Calculated properties

We ran r2SCAN, from the optical spectrum on Ba6Ge [P-31m] and found that its Drude plasma frequency is 1.24 eV.
When ordered K<sub>0.5</sub>Na<sub>0.5</sub>Bi [P4/mmm] is calculated with r2SCAN+rVV10, from the optical spectrum, the Drude plasma frequency is 6.90 eV.
We ran r2SCAN, from the optical spectrum on SrZn<sub>2</sub>Ga<sub>2</sub> [I4/mmm] and found that its Drude plasma frequency is 6.06 eV.
We ran PBEsol, from the optical spectrum on BaHg<sub>2</sub>Sn<sub>2</sub> [I4/mmm] (wavelength: 800, thickness: 10) and found that its Drude plasma frequency is 4.00 eV.
We ran r2SCAN, from the optical spectrum on ordered TiSb<sub>0.5</sub>P<sub>0.5</sub> [P6<sub>3</sub>/mmc] and found that its Drude plasma frequency is 2.32 eV.
When Ca<sub>2</sub>PdGe<sub>3</sub> [P6/mmm] is calculated with r2SCAN, from the optical spectrum, the Drude plasma frequency is 3.38 eV.
We ran r2SCAN, from the optical spectrum on CaNi<sub>2</sub>Si [Cmcm] and found that its Drude plasma frequency is 4.51 eV.
When Li<sub>2</sub>InGe [Fm-3m] is calculated with r2SCAN, from the optical spectrum, the Drude plasma frequency is 7.37 eV.